First-principles data

[SCAN] α-tin (Fd-3m), at 2 GPa: near-Fermi-level density of states (DOS, window half-width ≈ 0.2 eV) = 0.061 states/eV per atom